We ran PET-OMAD-S+D3(BJ) (machine-learned potential) on monoclinic Sc2InAlN4 (#6) and found that its incompressibility is 142 GPa.
When cubic HfPtNi4 (#216) is calculated with GGA-PBEsol, the average DOS within approximately ±0.4 eV of the Fermi level is 1.100 states/eV per atom.
We ran GGA-PBEsol on CrCoCuIn (P4/nmm) (1 + 1 superlattice) and found that its average volume per atom is 13 Å³ per atom.
When tetragonal MoWB (#125) (2/2 SL) is calculated with HSE, the average DOS within approximately ±0.4 eV of the Fermi level is 0.442 states/eV per atom.